| Compound | Symmetry | Case | Theory | Result |
|---|---|---|---|---|
| YbRu₂Si₂ | - | (100)-oriented film, about 8 Å thick, with Co for the outermost Ru | HSE06 hybrid DFT | calculated band gap 0.00 eV |
| Ca₃MgF₈ | Pm3̄m | - | HSE06 hybrid DFT | electron effective mass 0.58 electron masses |
| La₃Ni₂N₃P₂ | I4/mmm | - | vdW-DF2 | density of states within about 0.4 eV of the Fermi level 0.324 states/eV per atom |
| HfSn2PtSe8 | - | Sb substituting for Sn (site 2 of 2) in a sheet, 1 in 6 | MACE-MPA-0+D3(BJ) (machine-learned potential) | substitution energy 0.52 eV |
| CoV | Pm3̄m | (110) facet, 10.1 Å film | N12 | magnetic moment 0.60 μB per atom |
| Hg2SiGeO6 | R-3 | - | MACE-MPA-0 (machine-learned potential) | shear modulus (Hill average) 76.31 GPa; Young's modulus (Hill average) 200.5 GPa; highest zone-centre vibration of the computed cell 659.2 cm⁻¹; energy of mixing from HgGeO3 and HgSiO3 in the R-3c structure 2.836 meV/atom; Poisson's ratio (Hill average) 0.314; longitudinal speed of sound in a polycrystal 5.510 km/s |
| Hf₆VAs₂ | P6̄2m | (101̄0) facet, 19.1 Å film | DFT (PBEsol) | surface energy 1.69 J/m² |
| Cr₂AlC | R3̄m | - | r2SCAN meta-GGA | density of states within about 0.4 eV of the Fermi level 0.649 states/eV per atom; spin polarisation near the Fermi level -24.82 %; largest spin moment on one atom 0.939 μB |
| MoCo₂Pt | I4̄m2 | (100) facet, 7.3 Å film | EAM (force field) | surface energy 2.26 J/m² |
| HfV₃Al₂C₂ | P3m1 | Ti dopant on a vanadium site (site 3 of 3), 1 in 12 | DFT (PBEsol) | density of states within about 0.4 eV of the Fermi level 0.519 states/eV per atom |
| Ba₂As₃P₃ | Cm | - | RPA@r2SCAN | formation energy -0.74 eV per atom |
| Cd₃Hg₂S₂Se₃ | R3m | Zn dopant on a Cd site (site 1 of 3), 11.1% Zn | HSE06 hybrid DFT | calculated widest gap near the Fermi level 0.791 eV; calculated gap between filled and empty levels 0.791 eV |
| GeSi₅ | P2₁/m | (010) facet, 3.9 Å film, hydrogen-capped | DFT (PBEsol) | calculated band gap 2.05 eV |
| Mg₂In₇ | P3̄1m | (0001) facet, 14.6 Å film | DFT (PBEsol) | surface energy 0.56 J/m² |
| CsTlTe | P3m1 | (112̄0) facet, 14.9 Å film | r2SCAN meta-GGA | calculated smallest direct gap 1.493 eV |
| SrNbO₃ | Pnma | (001) facet, 8.5 Å film | DFT (PBEsol) | surface energy 1.40 J/m² |